Simulation summary

formula & functional & remark & segregation energy from the Mo lattice interior, most stable bulk site as reference (negative = stable segregation) [eV] \\
\hline
diffusion of tantalum along the Σ3 (112)[11̄0] symmetrical tilt grain boundary in body-centered cubic molybdenum & RPBE & the same calculation in r2SCAN missed its lab check & 0.03 \\